nickel indium antimonide Ni₉InSb₂ [Cmcm, no. 63]; DFT-r2SCAN; V/N: 12.6 A^3/atom
Na₂Co(CO₃)₂ [R3̄, no. 148]; r²SCAN+rVV10; V/N: 10.2 A^3/atom
lithium nickel niobium oxide Li₂₄NiNb₇O₂₈ [P1, no. 1]; DFT-r2SCAN; V/N: 9.8 A^3/atom
intermetallic Ca₂Pd₂Ga [C2/c, no. 15]; r²SCAN+rVV10; V/N: 21.0 A^3/atom